bare GaN(10-10), recoil ejection of Ga from the surface, kick 25° from the outward normal at a random open azimuth to the Ga atom, which has 3 Ga-N bonds to the surface and lies 0.26 Å below the highest atom, 0.99 nm² cell at 0 K
functional: r2SCAN molecular dynamics
remark: not checked against measurements; from the kinematics of one elastic head-on hit from behind, so not a sputtering threshold
minimum He ion energy needed to transfer the threshold recoil energy: 50.6 eV
minimum Ne ion energy needed to transfer the threshold recoil energy: 14.9 eV
minimum Ar ion energy needed to transfer the threshold recoil energy: 11.2 eV
minimum Kr ion energy needed to transfer the threshold recoil energy: 10.5 eV
minimum Xe ion energy needed to transfer the threshold recoil energy: 11.5 eV
threshold incident electron energy E_th for knock-on ejection: 263 keV

initially bare TiN(100), then modified (N replaced by 3 F: 2.8 per nm²), recoil ejection of F from the surface, kick along the outward normal to the F atom, which has 4 F-Ti bonds to the surface and lies 2.13 Å below the highest atom, 0.71 nm² cell at 0 K
functional: r2SCAN molecular dynamics
remark: not checked against measurements; the fragment may still share charge with the slab where its flight was stopped; a weaker kick sends it skimming sideways, and might free it in the end; from the kinematics of one elastic head-on hit from behind, so not a sputtering threshold
minimum He ion energy needed to transfer the threshold recoil energy: 13.2 eV
minimum Ne ion energy needed to transfer the threshold recoil energy: 7.59 eV
minimum Ar ion energy needed to transfer the threshold recoil energy: 8.68 eV
minimum Kr ion energy needed to transfer the threshold recoil energy: 12.6 eV
minimum Xe ion energy needed to transfer the threshold recoil energy: 17.2 eV
threshold incident electron energy E_th for knock-on ejection: 61.9 keV

clean Al(111) surface after addition of 21.8 O/nm², recoil ejection of O from the surface, PKA: outermost O with 3 O–Al bonds to the surface, direction: outward normal, cell: 0.83 nm², temperature: 0 K
functional: r2SCAN molecular dynamics
remark: this method missed its lab check on differences between elements' cohesive energies; from the kinematics of one elastic head-on hit from behind, so not a sputtering threshold
minimum He ion energy needed to transfer the threshold recoil energy: 18.4 eV
minimum Ne ion energy needed to transfer the threshold recoil energy: 11.9 eV
minimum Ar ion energy needed to transfer the threshold recoil energy: 14.4 eV
minimum Kr ion energy needed to transfer the threshold recoil energy: 21.9 eV
minimum Xe ion energy needed to transfer the threshold recoil energy: 30.4 eV
threshold incident electron energy E_th for knock-on ejection: 79.7 keV

H-terminated Si(110) (one H per surface Si) after addition of 2.4 HCl per nm², recoil ejection of H from the surface, H knocked outward at 0° to the surface normal, no atom higher, 1 H-Si bond to the substrate, 1.25 nm² supercell at 0 K
functional: r2SCAN molecular dynamics
remark: this method missed its lab check on differences between elements' cohesive energies; from the kinematics of one elastic head-on hit from behind, so not a sputtering threshold
minimum He ion energy needed to transfer the threshold recoil energy: 6.11 eV
minimum Ne ion energy needed to transfer the threshold recoil energy: 21.7 eV
minimum Ar ion energy needed to transfer the threshold recoil energy: 40.9 eV
minimum Kr ion energy needed to transfer the threshold recoil energy: 83.6 eV
minimum Xe ion energy needed to transfer the threshold recoil energy: 130 eV
threshold incident electron energy E_th for knock-on ejection: 1.80 keV